DFT results

Q: What does r2SCAN+rVV10 give for the etch step *ZrF + HF(g) → *ZrF-F + H (on 1 O), where F is shared with Zr (HF splitting its H-F bond; once the site has reacted with 1 HF) on bare monoclinic ZrO2(-111) (1.33 nm² cell) (remark: the saddle covers only a later part of the step)?
A: The zirconium-fluorine distance in the transition-state geometry, for the bond that forms is 2.77 Å, the r(F-H) at the TS, bond broken is 1.92 Å and the minimum possible magnitude of the TS imaginary frequency is 89 cm-1.